Calculated properties

- amorphous SiO2/monolayer MoS2 stack, O vacancy (charge +2; 2.7 Å into the amorphous SiO2 from the interface; nearest its centre are Si at 2.3 Å, O at 2.4 Å and O at 2.6 Å) in a stack: PBEsol on HSE06+D3(BJ) geometries (remark: atoms' shifts narrowly missed their lab check; one small model of the interface; atoms move off their sites; not converged with the cell's size) initial-state Si 2p binding-energy shift caused by the defect (one atom 3.9 Å from the defect's centre, the 2nd highest in value of 3 sorts there) 1.26 eV, initial-state Si 2p binding-energy shift caused by the defect (one atom 3.9 Å from the defect's centre, the highest in value of 3 sorts there) 1.90 eV, initial-state O 1s binding-energy shift caused by the defect (one atom 4.0 Å from the defect's centre, the lower in value of 2 sorts there) 1.44 eV, initial-state O 1s binding-energy shift caused by the defect (one atom 4.0 Å from the defect's centre, the higher in value of 2 sorts there) 2.45 eV
- HfSiO4/Si(001), Si dangling bond (backed by two Si and one O) (charge 0; spin moment 1 μB; 0.7 Å into the Si from the interface; nearest its centre are Si at 0.0 Å, O at 1.7 Å and Si at 2.3 Å) in a stack: PBEsol on HSE06 geometries (remark: atoms' shifts narrowly missed their lab check; one small model of the interface) initial-state Si 2p binding-energy shift caused by the defect (one atom 0.0 Å from the defect's centre) 0.20 eV, initial-state O 1s binding-energy shift caused by the defect (one atom 1.7 Å from the defect's centre) 0.05 eV, initial-state Si 2p binding-energy shift caused by the defect (mean over 2 atoms 2.3 Å from the defect's centre) 0.10 eV, initial-state Si 2p binding-energy shift caused by the defect (one atom 3.1 Å from the defect's centre) -0.01 eV, initial-state O 1s binding-energy shift caused by the defect (one atom 3.2 Å from the defect's centre) 0.03 eV, initial-state O 1s binding-energy shift caused by the defect (one atom 3.5 Å from the defect's centre) -0.02 eV
- nitrogen-containing SiO2 on the ±(0001) surfaces of 4H-SiC, O vacancy (charge +2; 5.4 Å into the amorphous SiO2 from the interface at the C face (000-1) of 4H-SiC; nearest its centre are Si at 2.5 Å, O at 2.5 Å and O at 2.5 Å) in a stack: PBEsol on HSE06 geometries (remark: atoms' shifts narrowly missed their lab check; one small model of the interface; not converged with the cell's size) initial-state Si 2p binding-energy shift caused by the defect (one atom 2.5 Å from the defect's centre, the lower in value of 2 sorts there) 0.40 eV, initial-state Si 2p binding-energy shift caused by the defect (one atom 2.5 Å from the defect's centre, the higher in value of 2 sorts there) 1.33 eV, initial-state O 1s binding-energy shift caused by the defect (one atom 2.5 Å from the defect's centre, the 4th highest in value of 4 sorts there) 0.33 eV, initial-state O 1s binding-energy shift caused by the defect (one atom 2.5 Å from the defect's centre, the 3rd highest in value of 4 sorts there) 0.70 eV, initial-state O 1s binding-energy shift caused by the defect (one atom 2.5 Å from the defect's centre, the 2nd highest in value of 4 sorts there) 1.18 eV, initial-state O 1s binding-energy shift caused by the defect (one atom 2.5 Å from the defect's centre, the highest in value of 4 sorts there) 1.27 eV
- SiO2/Si(001) under 1.5% biaxial compressive strain, interstitial O (charge 0; 0.1 Å into the Si from the interface; nearest its centre are O at 0.0 Å, Si at 1.6 Å and Si at 1.6 Å) in a stack: PBEsol on HSE06 geometries (remark: atoms' shifts narrowly missed their lab check; one small model of the interface) initial-state Si 2p binding-energy shift caused by the defect (one atom 3.3 Å from the defect's centre, the lower in value of 2 sorts there) -0.17 eV, initial-state Si 2p binding-energy shift caused by the defect (one atom 3.3 Å from the defect's centre, the higher in value of 2 sorts there) -0.06 eV, initial-state O 1s binding-energy shift caused by the defect (mean over 2 atoms 3.5 Å from the defect's centre) -0.07 eV, initial-state Si 2p binding-energy shift caused by the defect (one atom 3.7 Å from the defect's centre) 0.12 eV, initial-state O 1s binding-energy shift caused by the defect (mean over 2 atoms 3.9 Å from the defect's centre) 0.01 eV, initial-state Si 2p binding-energy shift caused by the defect (one atom 3.9 Å from the defect's centre) 0.04 eV
- Si0.75Ge0.25(001)/SiO2 heterostructure with the Si0.75Ge0.25 epitaxially strained to Si, Ge vacancy (charge 0; 6.3 Å into the Si0.75Ge0.25 from the interface; nearest its centre are Si at 2.0 Å, Si at 2.0 Å and Ge at 2.0 Å) in a stack: PBEsol on HSE06 geometries (remark: atoms' shifts narrowly missed their lab check; one small model of the interface; the alloy is an ordered stand-in) initial-state Si 2p binding-energy shift caused by the defect (one atom 2.0 Å from the defect's centre, the lower in value of 2 sorts there) 0.29 eV, initial-state Si 2p binding-energy shift caused by the defect (one atom 2.0 Å from the defect's centre, the higher in value of 2 sorts there) 0.53 eV, initial-state Ge 2p binding-energy shift caused by the defect (one atom 2.0 Å from the defect's centre) -0.02 eV, initial-state Si 2p binding-energy shift caused by the defect (one atom 2.1 Å from the defect's centre) 0.40 eV, initial-state Si 2p binding-energy shift caused by the defect (one atom 3.5 Å from the defect's centre) 0.19 eV, initial-state Si 2p binding-energy shift caused by the defect (one atom 3.6 Å from the defect's centre, the lower in value of 2 sorts there) 0.15 eV
- HfO2/SiO2/strained-Si0.75Ge0.25(001) stack (Si in-plane lattice parameter), O vacancy with added F (charge -1; 0.6 Å into the amorphous SiO2 from the Si0.75Ge0.25/SiO2 interface at the channel's upper face; nearest its centre are F at 1.0 Å, Si at 1.0 Å and Si at 2.0 Å) in a stack: PBEsol on HSE06 geometries (remark: atoms' shifts narrowly missed their lab check; one small model of the interface; the alloy is an ordered stand-in) initial-state Si 2p binding-energy shift caused by the defect (one atom 3.5 Å from the defect's centre) -0.52 eV, initial-state Si 2p binding-energy shift caused by the defect (one atom 3.6 Å from the defect's centre, the 3rd highest in value of 3 sorts there) -0.45 eV, initial-state Si 2p binding-energy shift caused by the defect (one atom 3.6 Å from the defect's centre, the 2nd highest in value of 3 sorts there) -0.36 eV, initial-state Si 2p binding-energy shift caused by the defect (one atom 3.6 Å from the defect's centre, the highest in value of 3 sorts there) -0.18 eV, initial-state O 1s binding-energy shift caused by the defect (one atom 3.7 Å from the defect's centre) -0.16 eV, initial-state Si 2p binding-energy shift caused by the defect (one atom 3.9 Å from the defect's centre) -0.25 eV